We ran ωB97M(2) with measured sublimation enthalpies on Mo(PF3)6(g) + 6 (CH3)2NNH2(g) → Mo(s) + 12 HCN(g) + 6 PH3(g) + 18 HF(g) (remark: the same calculation in ωB97M-V missed its lab check) and found that its enthalpy change of the reaction at 298 K is 23.60 eV.

When the ligand transfer F* + SiCl4 → Cl* + SiFCl3, which hands Cl to a top Si atom (originally bonded to 3 N and 1 F) on β-Si3N4(0001) surface terminated with 6.0 F and 6.0 NH per nm² (surface area of 1.50 nm² per cell) is calculated with r²SCAN+rVV10, the chlorine-silicon distance in the transition-state geometry, for the bond that forms is 2.41 angstrom, the silicon-fluorine distance in the transition-state geometry, for the bond that forms is 1.70 angstrom, the interatomic Si-Cl distance in the activated complex (bond cleaved by the reaction) is 2.34 angstrom, the interatomic F-Si distance in the activated complex (bond cleaved by the reaction) is 2.14 angstrom and the ω_imag at the TS, lower bound on its absolute value is 128 cm⁻¹.

When a W interstitial (W_i) in baddeleyite-type HfO2 (charge -1, spin 1/2, about C1 symmetry, nucleus: Hf with 7 O at 2.07 to 2.24 Å, 2.88 Å from the atom with the most spin) is calculated with DFT-HSE06, the net spin within the atom's Voronoi cell is 0.017 electrons and the integrated d spin density inside the atomic PAW sphere is 0.017 electrons.

When tBuNH2 adsorbed on amorphous Al2O3 with 7.2 OH per nm² (coverage 0.90 per nm², intact) is calculated with RPBE-D3//r²SCAN+rVV10 (remark: not checked against measurements; one small patch, and a learned potential made the glass; the surface is metastable, as it has a lower form), the Ead (negative values indicate attraction to the surface) is -1.38 eV.